DFT results

Task: estimate the r²SCAN result for LaAu8Zn4 in I4/mmm.
Answer: electronic density of states N(E_F) with SO coupling 0.32 per eV per atom

Q: What does r²SCAN give for Sc2PdAu in P4/mmm?
A: The electronic density of states N(E_F) with SO coupling is 0.59 per eV per atom.

Q: What does r²SCAN give for MgRhAu in Cm?
A: The electronic density of states N(E_F) with SO coupling is 0.55 per eV per atom.

Q: What does r²SCAN give for LaNi2SnP in P4/nmm?
A: The electronic density of states N(E_F) with SO coupling is 0.58 per eV per atom.

Q: What does r²SCAN give for Pd6AgBi in P4/mmm?
A: The electronic density of states N(E_F) with SO coupling is 0.71 per eV per atom.

Task: estimate the r²SCAN result for HfV2Ga4 in I4/mmm.
Answer: electronic density of states N(E_F) with SO coupling 0.16 per eV per atom

Task: estimate the r²SCAN+rVV10 result for SrPd2Bi2 in C2/m.
Answer: electronic density of states N(E_F) with SO coupling 0.42 per eV per atom

Task: estimate the r²SCAN result for Rh3PtSi2 in Pmc2_1.
Answer: electronic density of states N(E_F) with SO coupling 0.58 per eV per atom and cohesion energy calculated with SO coupling 5.75 eV/atom

Q: What does r²SCAN give for Ti5Ta5Ge6 in Amm2?
A: The electronic density of states N(E_F) with SO coupling is 0.67 per eV per atom.

Q: What does r²SCAN give for LaMgAg2Au4 in R-3m?
A: The electronic density of states N(E_F) with SO coupling is 0.38 per eV per atom.

Task: estimate the r²SCAN result for Ti2PdPt in P4/mmm.
Answer: electronic density of states N(E_F) with SO coupling 0.69 per eV per atom

Q: What does r²SCAN give for MnNi4Au in F-43m?
A: The electronic density of states N(E_F) with SO coupling is 0.90 per eV per atom.